Within r²SCAN on r²SCAN+rVV10 geometries, one Ne atom in densified SiO₂ glass (at one cell's bottleneck, in a ring of 10 Si and 10 O atoms, centred 1.84 Å from the nearest atom of the undisturbed glass, closest contact Ne to O 2.28 Å) (remark: not checked against measurements; the glass is a bond-switching model) is found to have an energy barrier for permeation from the gas phase to the highest saddle point on the most favourable path through the glass of 0.89 eV and an ETS − E_min for diffusion (TS: highest point of the easiest path through the glass, min: lowest-energy site) of 0.92 eV.